r2SCAN+rVV10 run on PH3 adsorption on Si(100)-2×1 with a single Br on each atom of every dimer, undissociated, 0.85 molecules/nm² finished: shortest nonbonded distance from P of the adsorbed species to Br of the substrate surface = 3.61 Å, largest P-H bond length change, adsorbed minus free molecule = -0.001 Å